Compound; Symmetry; System; Functional; Remark; Theoretical band gap [eV]
ScNb₂Al₄; I4/mmm; -; optB88-vdW; -; 0.0
Ba2ScBiPb2O9; Cmmm; on the lattice of Ba2ScBiTi2O9; optB88-vdW; -; 1.9
Mg3RuPd2InGe2; Amm2; -; AM05; -; 0.0
Zn₃SeTe₂; C222; under biaxial strain of -0.75% in the (001) plane; PBE0; -; 1.9
Y₂TaNbSn₂; P4̄m2; -; HSE03; -; 0.0
Li3NpSe4; Fmmm; -; r2SCAN; -; 0.0
Ba4As2O; I4mm; -; GW (G0W0 from r²SCAN); -; 1.4
IrPt₂PdSi₄; Pm; under biaxial strain of +2% in the (010) plane; PBEsol; -; 0.0
La₆GeTe₃S₂; C2/m; +1.2% axial strain in the [010] direction; r²SCAN+SOC; -; 0.0
MgHg2S3; Cm; Cm order; HSE06; -; 1.4
GeSi₂; P6₂22; -; HSE06; -; 0.0
Hg₈SSe₇; P3m1; -; PBE0; doubtful: the k-mesh, or the interpolation on it, may be too coarse; 0.4
TiNiAl4; P-1; -; r²SCAN+rVV10; -; 0.0
bismuth antimonate; I4₁/amd; -; LDA; -; 2.3
vacancy-ordered double perovskite rubidium hexachloroplatinate(IV); Fm3̄m; under biaxial strain of -0.5% in the (001) plane; DD-RSH-CAM; -; 4.9
C₈H₉NSe; P1̄; -; HSE06+D3(BJ); doubtful: the cell isn't fully relaxed; 3.0